Task: estimate the r2SCAN+rVV10 result for Pd3Te2 (010) [Cmcm]/SrTiO3 (100) [Pm-3m].
Answer: shortest interatomic distance across the interface 2.27 Å and interface dipole (ID) 2.29 eV

Q: What does r2SCAN+rVV10 give for ScB12 (100) [Fm-3m]/SrO (100) [Fm-3m]?
A: The shortest interatomic distance across the interface is 1.50 Å and the interface dipole (ID) is 4.29 eV.

Task: estimate the r2SCAN+rVV10 result for IrO2 (110) [P42/mnm]/MgF2 (110) [P42/mnm].
Answer: shortest interatomic distance across the interface 2.01 Å and interface dipole (ID) 0.0358 eV

Q: What does r2SCAN+rVV10 give for Tm (10-11) [P63/mmc]/Li2ZrF6 (10-10) [P-31m]?
A: The shortest interatomic distance across the interface is 2.19 Å and the interface dipole (ID) is 1.04 eV.